TaRhGe (Pnma, no. 62)
functional: r2SCAN+rVV10
volume: 15 Å³/atom

Sc2S3 (Fddd, no. 70)
functional: Boltzmann equation in r2SCAN+rVV10
share of the lattice thermal conductivity that is tunnelling between modes at 300 K by the Boltzmann equation in r2SCAN: 6.41 %
ratio of the lattice thermal conductivity in r2SCAN with dispersion forces at 300 K in the best direction to that in the worst: 1.08
lattice thermal conductivity in r2SCAN with dispersion forces at 300 K in the worst direction: 5.65 W/(m K)
mean width of the phonons, as a share of their frequency, in r2SCAN with dispersion forces at 300 K: 1.1 %
mean lattice thermal conductivity at 300 K by the Boltzmann equation in r2SCAN: 5.88 W/(m K)